Simulation summary

orthorhombic Nb2Co2Ga (Immm) by r²SCAN => L* value 79, colour parameter a* -1, b* value 1, CIELAB chroma 1
gamma''-NbNi3 (I4/mmm) by r²SCAN => average Bader volume of Nb 12.3 Å³, average Bader volume of Ni 12.0 Å³
triclinic RbVO2(IO3)2 (P-1) by r²SCAN => electron effective mass mn* (density of states) 7.6 m0, effective density of states at the conduction band edge at 300 K 5.3e+20 per cm³, spacing of the two lowest CBs 0.02 eV, effective mass (holes) 15 m0, hole DOS effective mass 15 m0, 300 K effective density of valence-band states NV 1.5e+21 per cm³
cubic Co2ZnAl (Fm-3m) by r²SCAN (remark: With all its spins parallel, the crystal lies 17 meV per spin above this order in r2SCAN, which is far less than in the model. So its spins don't follow the model, and none of these values can be relied on) => average spin moment per Co atom including induced moments 0.49 Bohr magnetons
tetragonal BaScIn (P4/nmm) by r²SCAN => imaginary part of the interband dielectric function at 3 eV 9.6, imaginary part of the interband dielectric function at 5 eV 4.3
tetragonal CaMnPdGe2 (I-4m2) by r²SCAN => magnetization M 0.00 μB per atom
hexagonal lanthanum trihydroxide by r²SCAN => average Bader charge of La 2.26 e, average Bader charge of O -1.30 e, average Bader charge of H 0.54 e
monoclinic KPrGeS4 (P21) by r2SCAN+rVV10 shifted to the HSE06 gap => static index of refraction (electronic only) 2.21, optical dielectric constant 4.88, index of refraction at 589 nm 2.30, Δn (long-wavelength limit) 0.084, birefringence at a wavelength of 589 nm 0.103, Abbe number Vd 18
monoclinic AgZn2GaAl (P21/m) by r²SCAN => volume-specific absorption cross-section σ_abs/V of a small sphere in H₂O (400–700 nm) 8.2 μm²/μm³, volume-specific absorption cross-section σ_abs/V of a small sphere in H₂O (700–1350 nm) 3.0 μm²/μm³
trigonal AgCoPuCl6 (P-31c) by r2SCAN+U => occupation n_4d per Ag atom 9.9, Ag 4d-band center vs. VBM (occupied states) -1.93 eV, occupation n_3d per Co atom 7.2, Co 3d-band center vs. VBM (occupied states) -3.99 eV, occupation n_6d per Pu atom 1.8, occupation n_5f per Pu atom 5.2
tetragonal ordered Ba0.75Ca0.25B6 (P4/mmm) by r²SCAN (remark: metallic, and in good metals electrons carry most of the heat) => B/G 1.22, longitudinal speed of sound 9.03 km s⁻¹, vt 5.65 km s⁻¹, mean sound speed 6.22 km s⁻¹, Debye temperature 836 K, κ_min 2.3 W/m·K
Ga2Te2ICl (Cm) by r2SCAN+rVV10 => occupation n_4s per Ga atom 1.1, Ga 4s-band center vs. VBM (occupied states) -6.81 eV, occupation n_4p per Ga atom 1.8, occupation n_5s per Te atom 1.7, Te 5s-band center vs. VBM (occupied states) -10.51 eV, occupation n_5p per Te atom 4.1
monoclinic Sr2TaMoO6 (P21/c) by r2SCAN+U => Mo-projected spin moment magnitude from a calculation with spin-orbit coupling 1.67 Bohr magnetons
rhombohedral CaNiTi(PO4)3 (R3c) by r2SCAN+U => Ni magnetic moment 1.39 Bohr magnetons
trigonal Sr3Al2HfO9 (P-3m1) by r²SCAN => ωp 1.88 eV, rms band velocity at the Fermi level 2.28 ×10⁵ m/s, bulk resistivity × electron mean free path 34.6 ×10⁻¹⁶ Ω m², ħω_p,min 1.61 eV, largest principal plasma frequency 2.01 eV, resistivity scaling figure of merit ρλ for the best axis 30.9 ×10⁻¹⁶ Ω m²
monoclinic Rb2CeSc2Se6 (C2/m) by r2SCAN+rVV10 shifted to the HSE06 gap => refractive index at 589 nm normal to the ab plane 2.33, refractive index for 589 nm light polarised parallel to the b-axis 2.87, refractive index along the a axis at 589 nm 2.88
orthorhombic Sr2YCu2MnO7 (Ima2) by r2SCAN+U => volume per atom 12.9 Å³/atom
monoclinic Ba3Y2MoO9 (C2/c) by r²SCAN => volume per atom 15.4 Å³/atom
tetragonal Sc3TiZn4 (P4/mmm) by r²SCAN => average Bader charge of Sc 1.44 e, average Bader charge of Ti 1.03 e, average Bader charge of Zn -1.34 e
rhombohedral tricalcium diarsenide (R-3c) by r2SCAN + spin-orbit coupling => energy separation of the spin-split valence bands 0.00 meV, valence-band spin-splitting constant 0.00 eV Å, conduction-band spin splitting Δc 0.00 meV, conduction-band spin-splitting coefficient α 0.00 eV Å
tetragonal Rb2TlIrO4 (I-4m2) by r²SCAN => shortest Ir–O bond length 1.85 angstrom, shortest Rb–O bond length 2.76 angstrom, shortest Tl–O bond length 2.97 angstrom
monoclinic tantalum(V) oxide (C2/m) by r2SCAN+rVV10 => shortest Ta–O bond length 1.86 angstrom
SrMgCo2Ge2 (P-3m1) by r²SCAN => bulk modulus B 69 GPa
monoclinic TiGe2O6 (C2/c) by HSE => calculated direct band gap 5.19 eV, calculated Eg (with SOC) 5.13 eV